Calculated properties

Q: What does GFN1-xTB (tight binding) give for Ag7 Ge1 (space group No. 225) (remark: without LO-TO splitting)?
A: The highest Γ-point phonon frequency is 169 cm-1.

Q: What does PET-MAD-S 1.6 (machine-learned potential) give for C3 Ge3 Si8 Sn2 (space group No. 6)?
A: The V/N is 17.9 Å^3/atom.

Task: estimate the DFT (r2SCAN) result for Cl1 Hg1 I3 In2 Pb1 (space group No. 1) (P1-ordered, unlike-pair fraction 40%) (remark: doubtful).
Answer: average electron effective mass 0.41 mₑ

Task: estimate the rSCAN result for La2 N1 P1 (space group No. 129) (remark: doubtful: the gap is so narrow that the bands may be crossed or inverted).
Answer: calculated direct gap Eg,dir 0.108 eV